Simulation summary

Q: What does MVS give for indium-site strontium (site 1 of 3) in Pt$_3$In$_2$ in P6$_3$/mmc (1 out of 16)?
A: The near-Fermi-level density of states (DOS, window half-width ≈ 0.4 eV) is 0.232 states/eV per atom.

Task: estimate the r2SCAN+SOC result for barium-site lanthanum in BaYB$_{12}$ in Fm$\bar{3}$m (1 out of 4).
Answer: near-Fermi-level density of states (DOS, window half-width ≈ 0.4 eV) 0.092 states/eV per atom

Q: What does HSEsol give for a neutral oxygen interstitial in NbRhP in Pnma (calculated in a cell of 24 atoms)?
A: The near-Fermi-level density of states (DOS, window half-width ≈ 0.4 eV) is 0.394 states/eV per atom.

Task: estimate the r2SCAN result for Ir$_2$Ni$_3$Pt$_9$Ag$_2$ in I4/mmm (remark: doubtful).
Answer: near-Fermi-level density of states (DOS, window half-width ≈ 0.4 eV) 1.002 states/eV per atom and mixing energy relative to IrNi$_6$Ag and IrPt$_6$Ag in the P4/mmm structure -59.26 meV per atom

Task: estimate the r2SCAN result for Al substituting for Ga in Mn2ZnGa in P4/mmm (1 in 8).
Answer: near-Fermi-level density of states (DOS, window half-width ≈ 0.4 eV) 0.551 states/eV per atom, degree of spin polarisation around E$_F$ -36.02 %, net μ$_{spin}$ per cell 50.25 Bohr magnetons and largest single-site spin moment (m$_{max}$) 3.371 Bohr magnetons

Q: What does rev-vdW-DF2 give for Sb substituting for Se (next to 3 W) in TaW3S4Se4 in Pmm2 (1 in 8)?
A: The near-Fermi-level density of states (DOS, window half-width ≈ 0.4 eV) is 0.474 states/eV per atom.

Task: estimate the PBEsol result for La$_2$Au$_4$CuGa$_3$ in P$\bar{4}$m2.
Answer: near-Fermi-level density of states (DOS, window half-width ≈ 0.4 eV) 0.575 states/eV per atom

Task: estimate the r2SCAN-L result for SrPbAl2O6 in Fm-3m.
Answer: near-Fermi-level density of states (DOS, window half-width ≈ 0.4 eV) 0.629 states/eV per atom

Q: What does WC give for nickel-site rhodium in LaNiO$_3$ in R$\bar{3}$c (dopant: Rh, 25%)?
A: The near-Fermi-level density of states (DOS, window half-width ≈ 0.4 eV) is 0.516 states/eV per atom, the degree of spin polarisation around E$_F$ is -15.86 %, the net μ$_{spin}$ per cell is 4.018 Bohr magnetons and the largest single-site spin moment (m$_{max}$) is 1.079 Bohr magnetons.

Q: What does r2SCAN give for a neutral palladium vacancy in Ba$_4$Pd$_3$ in I$\bar{4}$3d (calculated in a cell of 28 atoms)?
A: The near-Fermi-level density of states (DOS, window half-width ≈ 0.4 eV) is 0.591 states/eV per atom.

Task: estimate the r2SCAN+D3(BJ)-ATM result for selenium-site tellurium in Sc$_4$As$_3$Se in Cmmm (1 out of 4).
Answer: near-Fermi-level density of states (DOS, window half-width ≈ 0.4 eV) 0.263 states/eV per atom

Task: estimate the r2SCAN-L result for a neutral gallium vacancy (site 4 of 5) in Sr$_2$MgGa$_7$ in P$\bar{4}$m2 (calculated in a cell of 30 atoms).
Answer: near-Fermi-level density of states (DOS, window half-width ≈ 0.4 eV) 0.322 states/eV per atom

Q: What does HLE17 give for Zr$_3$RuRh$_2$ in P4/mmm?
A: The near-Fermi-level density of states (DOS, window half-width ≈ 0.4 eV) is 0.886 states/eV per atom.

Task: estimate the r2SCAN result for Ti$_4$RhPd in P4/mmm.
Answer: near-Fermi-level density of states (DOS, window half-width ≈ 0.4 eV) 0.651 states/eV per atom

Task: estimate the r2SCAN result for silicon-site aluminum (site 5 of 7) in ordered Ge$_{0.0625}$Si$_{0.9375}$ in R3 (1 out of 30) (remark: doubtful).
Answer: near-Fermi-level density of states (DOS, window half-width ≈ 0.4 eV) 0.136 states/eV per atom

Q: What does PBEsol give for RbKMoCl$_4$Br$_2$ in C2?
A: The near-Fermi-level density of states (DOS, window half-width ≈ 0.4 eV) is 0.403 states/eV per atom, the degree of spin polarisation around E$_F$ is 99.36 % and the largest single-site spin moment (m$_{max}$) is 1.425 Bohr magnetons.

Task: estimate the PBEsol result for copper-site gold (site 3 of 5) in RuCo$_4$Cu$_9$ in P$\bar{6}$m2 (dopant: Au, 3.7%).
Answer: near-Fermi-level density of states (DOS, window half-width ≈ 0.4 eV) 0.859 states/eV per atom, degree of spin polarisation around E$_F$ -45.65 %, net μ$_{spin}$ per cell 18.57 Bohr magnetons and largest single-site spin moment (m$_{max}$) 1.625 Bohr magnetons

Task: estimate the v2-sregTM result for scandium-site hafnium (next to 1 Cu and 7 Pd) in Sc$_3$Pd$_2$Cu in P$\bar{3}$m1 (1 out of 18).
Answer: near-Fermi-level density of states (DOS, window half-width ≈ 0.4 eV) 0.753 states/eV per atom

Task: estimate the OFR2 result for La$_5$YSb$_6$ in C2/m.
Answer: near-Fermi-level density of states (DOS, window half-width ≈ 0.4 eV) 0.143 states/eV per atom

Q: What does HSE06 give for a neutral yttrium vacancy in LaYAl$_2$ in Fm$\bar{3}$m (calculated in a cell of 32 atoms)?
A: The near-Fermi-level density of states (DOS, window half-width ≈ 0.4 eV) is 0.361 states/eV per atom.

Q: What does HSE06 give for a neutral H interstitial in BaAu2GaAl in I-4m2 (25-atom cell)?
A: The near-Fermi-level density of states (DOS, window half-width ≈ 0.4 eV) is 0.408 states/eV per atom.

Q: What does PBEsol give for Ni$_2$AuCu in P4mm?
A: The near-Fermi-level density of states (DOS, window half-width ≈ 0.4 eV) is 1.078 states/eV per atom, the degree of spin polarisation around E$_F$ is -46.60 % and the largest single-site spin moment (m$_{max}$) is 0.496 Bohr magnetons.

Q: What does rev-vdW-DF2 give for HfPd2Te6 in P-3m1?
A: The near-Fermi-level density of states (DOS, window half-width ≈ 0.4 eV) is 0.510 states/eV per atom.

Q: What does GAM give for yttrium-site lanthanum in YPd$_7$ in Fm$\bar{3}$m (1 out of 4)?
A: The near-Fermi-level density of states (DOS, window half-width ≈ 0.4 eV) is 1.136 states/eV per atom.